Formula & Case & Theory & Remark & Result \\
\hline
reaction Ti(N(CH3)2)2Cl2* + H* → Ti(N(CH3)2)Cl2* + HN(CH3)2* on Al-terminated Al3Ti(110) precovered with 17.1 H per nm² & 1.4 nm² cell & rev-vdW-DF2 & the surface itself rearranges; the layer rearranges into a higher form than its reference, and a lower one may exist; the search may have missed a lower arrangement of the layer & Ti-N distance in the transition state (breaking bond) 4.03 Å; N-H distance in the transition state (forming bond) 1.50 Å; magnitude of the transition state's imaginary frequency (rigid slab) 1103 cm-1; net Bader charge on the adsorbate in the transition state -1.52 e; zero-point correction to the forward barrier -0.05 eV \\
reaction Ti(N(CH3)2)2Cl2* → Ti(N(CH3)2)Cl2* + N(CH3)2* on Si-terminated C54-TiSi2(111) precovered with 8.8 Si per nm² & 1.36 nm² cell & rev-vdW-DF2 & DFT didn't follow the whole path & Ti-N distance in the transition state (breaking bond) 2.19 Å; magnitude of the transition state's imaginary frequency (rigid slab) 41 cm-1; net Bader charge on the adsorbate in the transition state -0.42 e; zero-point correction to the forward barrier 0.00 eV \\